Simulation summary

Crystal	System	Method	Distance between the niobium solute and its closest ruthenium neighbor [angstrom]	net atomic charge of the Nb solute (Bader) [e]	Atomic volume of the Nb solute (Voronoi) [Å³]
Nb atom at the [1-100]-axis symmetric tilt grain boundary on the (11-21) plane of hcp Ru	most stable site, one solute atom per 0.84 nm²	r2SCAN	2.58	1.31	14.3